Computed values

With r2SCAN+rVV10, we obtain for Y8Sn3GeTe4 [R-3m] an electrons per atom (filled shells, Ge 4s) of 1.4, a band centre from the Fermi level (filled shells, Ge 4s) of -7.89 eV, an electrons per atom (filled shells, Ge 4p) of 3.3, a band centre from the Fermi level (filled shells, Ge 4p) of -1.46 eV, an electrons per atom (filled shells, Te 5s) of 1.7 and a band centre from the Fermi level (filled shells, Te 5s) of -11.96 eV. Calculations on cubic CaPd₂Bi [Fm3̄m] with r2SCAN yield an electrons per atom (filled shells, Pd 4d) of 9.6, a band centre from the Fermi level (filled shells, Pd 4d) of -2.67 eV, an electrons per atom (filled shells, Bi 6s) of 1.8, a band centre from the Fermi level (filled shells, Bi 6s) of -11.22 eV, an electrons per atom (filled shells, Bi 6p) of 3.7 and a band centre from the Fermi level (filled shells, Bi 6p) of -3.25 eV.